DFT results

hydroxylated (-111) surface of monoclinic HfO2 with 2.3 terminal OH/nm² and 2.3 bridging OH/nm², band of the Mo-O stretch of O bonded to Mo (the lower in wavenumber of 2 such; one mode per cell) at the reacting site after the step O-H* + MoOCl4 → O-MoOCl3* + HCl, cell covering 1.3 square nanometres by rev-vdW-DF2 (remark: not checked against measurements; other bonds also changed, which the equation doesn't show; the product may have lower forms) → infrared band strength per cell for out-of-plane polarisation 20 km/mol
alpha-cristobalite SiO2 (101) surface carrying 4.9 × 10¹⁴ single silanols/cm², band of the Ga-O stretch of OH bonded to Ga (one mode per cell) at the reacting site after the step Ga-O-H* + HfCl4 → Ga-O-HfCl3* + HCl (earlier: GaMe3 binds at O-H and loses Me as CH4, then H2O replaces the grafted group's Me with OH, releasing CH4 (twice)), cell covering 1.6 square nanometres by rev-vdW-DF2 (remark: not checked against measurements; the product may have lower forms; less sure, as it couples to atoms that were held) → infrared band strength per cell for out-of-plane polarisation 5.7 km/mol
(0001) face of beta-Si3N4 carrying 6.0 NH2 sites and 6.0 NH sites per nm², band of the wag of NH2 bonded to two Si (one mode per cell) at the reacting site after the step N-MoF5* + NH3 → N-MoF4(NH2)* + HF (earlier: MoF6 binds at N-H and loses F as HF; one surface proton had also moved), cell covering 1.5 square nanometres by r2SCAN+rVV10 (remark: not checked against measurements; the product may have lower forms) → infrared band strength per cell for out-of-plane polarisation 17 km/mol
Si(001)-(2×1):H surface (termination intact outside the sites involved), band of the symmetric C-H stretch of CH3 bonded to Si (one mode per cell) at the reacting site after the step SiH3CH3(g) → SiH3* + CH3* (at the two atoms of one dimer (bare Si and bare Ge)), cell covering 2.4 square nanometres by r2SCAN+rVV10 (remark: not checked against measurements; the product may have lower forms) → infrared band strength per cell for out-of-plane polarisation 2.1 km/mol
(10-10) face of AlN whose topmost Al atoms each carry one OH and whose topmost N atoms each carry one H, band of the symmetric Mo-O stretch of O bonded to Mo (one mode per cell) at the reacting site after the step O-H* + MoO2Cl2 → O-MoO2Cl* + HCl, cell covering 0.9 square nanometres by r2SCAN+rVV10 (remark: not checked against measurements; the product may have lower forms) → infrared band strength per cell for out-of-plane polarisation 0.1 km/mol
bare Ru(0001), band of the antisymmetric deformation of CH3 bonded to N (mixed with the umbrella of CH3 bonded to N; the higher in wavenumber of 2 such; 2 modes per cell) at the reacting site before the step SiMe3* → SiMe2* + Me* (earlier: SiMe3(NMe2) dissociates at its bond to NMe2), 1.0 nm² cell by r2SCAN+rVV10 (remark: not checked against measurements) → infrared band strength per cell for out-of-plane polarisation 3.6 km/mol
amorphous InGaZnO4 surface model (OH coverage = 6.9 nm⁻²), band of the In-O stretch of OH bonded to Ga and In (mixed with the skeletal bend at OH bonded to Ga and In; skeletal bend at Mo bonded to Cl and four O; one mode per cell) at the reacting site before the step O-MoO2Cl* + H2O → O-MoO2(OH)* + HCl (earlier: MoO2Cl2 binds at O-H and loses Cl as HCl), cell covering 1.2 square nanometres by rev-vdW-DF2 (remark: not checked against measurements; one small patch, and a learned potential made the glass; less sure, as it couples to atoms that were held) → infrared band strength per cell for out-of-plane polarisation 7.3 km/mol